Formula; Symmetry; Method; Remark; Result; experiment
Zr3SiO8; Pmm2; DFT (PBEsol); -; "density 5.515 g/cm3; mean NN distance 1.905 Å; lattice parameter a 3.465 Å; unit-cell parameter b 7.002 Å; c 5.333 Å; average distance from the Si site to its 4 nearest neighbors 1.788 Å"; -
Fe3Pt2Mn3; P-4m2; DFT (PBE); not the ground state; "density 10.97 g/cm3; mean NN distance 2.641 Å; lattice parameter a 3.867 Å; c 7.316 Å; average distance from the Mn site to its 12 nearest neighbors 2.693 Å"; -
InGaSe2Te; R3m; PBE+D3(BJ); -; "density 6.295 g/cm3; mean NN distance 2.726 Å; lattice parameter a 3.862 Å; c 28.80 Å; average distance from the In site to its 6 nearest neighbors 2.864 Å"; -
CaSi2; P4132; DFT (PBE); -; "density 2.465 g/cm3; mean NN distance 2.614 Å; lattice parameter a 6.377 Å; average distance from the Ca site to its 8 nearest neighbors 3.186 Å"; CaSi2 (R-3m): density 2.5 g/cm³ (298 K)